r2SCAN with spin-orbit coupling in second variation predicts that Fe2MnTa3 (P-3m1, no. 164) has a μ_orb of the most magnetic atom (r2SCAN) of 0.040 μ_B.
r2SCAN with spin-orbit coupling in second variation predicts that FeOsCl8 (C2/c) has a μ_orb of the most magnetic atom (r2SCAN) of 0.024 μ_B.
r2SCAN with spin-orbit coupling in second variation predicts that Cl5CrRb2 (P4/mmm, no. 123) has a μ_orb of the most magnetic atom (r2SCAN) of -0.022 μ_B.
r2SCAN with spin-orbit coupling in second variation predicts that Mn3Pt4Rh (Cmmm, no. 65) has a μ_orb of the most magnetic atom (r2SCAN) of 0.020 μ_B.
r2SCAN with spin-orbit coupling in second variation predicts that I6RaTc (R-3m, no. 166) has a μ_orb of the most magnetic atom (r2SCAN) of 0.084 μ_B.
r2SCAN with spin-orbit coupling in second variation predicts that Cl6CrK2Li (P-3m1, no. 164) has a μ_orb of the most magnetic atom (r2SCAN) of -0.017 μ_B.
r2SCAN with spin-orbit coupling in second variation predicts that 2H-BaMnO3 (P6_3/mmc, no. 194) has a μ_orb of the most magnetic atom (r2SCAN) of -0.012 μ_B.
r2SCAN with spin-orbit coupling in second variation gives F4FeRb (I4_1/a, no. 88) a μ_orb of the most magnetic atom (r2SCAN) of 0.009 μ_B.
r2SCAN with spin-orbit coupling in second variation predicts that Cl4CrH2Mo (P4/m, no. 83) has a μ_orb of the most magnetic atom (r2SCAN) of -0.021 μ_B.
r2SCAN with spin-orbit coupling in second variation predicts that Ba3FeO7Os (I4mm, no. 107) has a μ_orb of the most magnetic atom (r2SCAN) of 0.017 μ_B.
r2SCAN with spin-orbit coupling in second variation gives GaIr4Mn2Zn (P4/mmm, no. 123) a μ_orb of the most magnetic atom (r2SCAN) of 0.052 μ_B.
r2SCAN with spin-orbit coupling in second variation gives double perovskite Ba2MnMoO6 (Fm-3m, no. 225) a μ_orb of the most magnetic atom (r2SCAN) of 0.003 μ_B.
r2SCAN with spin-orbit coupling in second variation predicts that Br2FFe (P4_2/mmc, no. 131) has a μ_orb of the most magnetic atom (r2SCAN) of 0.043 μ_B.
r2SCAN with spin-orbit coupling in second variation gives Cd2I6Mn (P-31m, no. 162) a μ_orb of the most magnetic atom (r2SCAN) of 0.018 μ_B.
r2SCAN with spin-orbit coupling in second variation gives CrF3 (R-3) a μ_orb of the most magnetic atom (r2SCAN) of -0.027 μ_B.
r2SCAN with spin-orbit coupling in second variation predicts that AlIr2Mn (Cmcm, no. 63) has a μ_orb of the most magnetic atom (r2SCAN) of 0.063 μ_B.
r2SCAN with spin-orbit coupling in second variation gives Co2Th (P6/mmm, no. 191) a μ_orb of the most magnetic atom (r2SCAN) of 0.110 μ_B.
r2SCAN with spin-orbit coupling in second variation predicts that FeReF7 (Cm) has a μ_orb of the most magnetic atom (r2SCAN) of 0.025 μ_B.
r2SCAN with spin-orbit coupling in second variation gives F6FeTl3 (Fm-3m, no. 225) a μ_orb of the most magnetic atom (r2SCAN) of 0.011 μ_B.
r2SCAN with spin-orbit coupling in second variation predicts that Ta2MnFe3 (P63/mmc) has a μ_orb of the most magnetic atom (r2SCAN) of -0.014 μ_B.
r2SCAN with spin-orbit coupling in second variation gives F6MnPb (R-3m, no. 166) a μ_orb of the most magnetic atom (r2SCAN) of -0.019 μ_B.
r2SCAN with spin-orbit coupling in second variation predicts that CrRbTe2 (R3m, no. 160) has a μ_orb of the most magnetic atom (r2SCAN) of 0.026 μ_B.
r2SCAN with spin-orbit coupling in second variation predicts that I6Rb2Re (Fm-3m, no. 225) has a μ_orb of the most magnetic atom (r2SCAN) of -0.013 μ_B.
r2SCAN with spin-orbit coupling in second variation predicts that H6I2MnN2 (Pbam, no. 55) has a μ_orb of the most magnetic atom (r2SCAN) of 0.011 μ_B.
r2SCAN with spin-orbit coupling in second variation gives Br6Cu2Tc (R-3, no. 148) a μ_orb of the most magnetic atom (r2SCAN) of 0.013 μ_B.
r2SCAN with spin-orbit coupling in second variation gives BiCrO3 (R3c, no. 161) a μ_orb of the most magnetic atom (r2SCAN) of -0.028 μ_B.
r2SCAN with spin-orbit coupling in second variation gives Bi2MnSr2 (P-6m2, no. 187) a μ_orb of the most magnetic atom (r2SCAN) of 0.032 μ_B.
r2SCAN with spin-orbit coupling in second variation gives γ′-Fe2NNi2 a μ_orb of the most magnetic atom (r2SCAN) of 0.049 μ_B.
r2SCAN with spin-orbit coupling in second variation predicts that B2FeW2 (P4/mbm, no. 127) has a μ_orb of the most magnetic atom (r2SCAN) of 0.123 μ_B.
r2SCAN with spin-orbit coupling in second variation predicts that Cl6CrCuRb2 (P-3m1, no. 164) has a μ_orb of the most magnetic atom (r2SCAN) of -0.025 μ_B.
r2SCAN with spin-orbit coupling in second variation gives HfMn5Ni (I4mm, no. 107) a μ_orb of the most magnetic atom (r2SCAN) of 0.006 μ_B.
r2SCAN with spin-orbit coupling in second variation gives FeLaO4Sr (I4mm, no. 107) a μ_orb of the most magnetic atom (r2SCAN) of 0.015 μ_B.